formula; system; functional; remark; energy change on segregation from the lowest-energy site in bulk Mo (negative if energetically favourable) [eV]
Ti diffusion along the Σ3 (110) twist grain boundary in bcc Mo; -; PBEsol; the same calculation in r2SCAN missed its lab check; 0.15
Si diffusion along the coincident-site Mo(110)/TiN(111) heterointerface (Ti-terminated TiN); matched at 14:13 surface cells, rotated by 0.8°, TiN strained by 0.2% and -2.7%; PBEsol; "the same calculation in r2SCAN missed its lab check; an idealized interface"; -0.40